Simulation summary

Calculations on SiHTe (space group C2/m) with HSE yield a calculated least direct gap of 2.61 eV, a calculated band gap with spin-orbit coupling of 2.52 eV and a calculated least direct gap with spin-orbit coupling of 2.56 eV.
Calculations on ZnBiO3 (space group No. 2) with r²SCAN yield an electrons per atom (filled shells, O 2p) of 5.1 and a band centre from the valence band top (filled shells, O 2p) of -2.87 eV.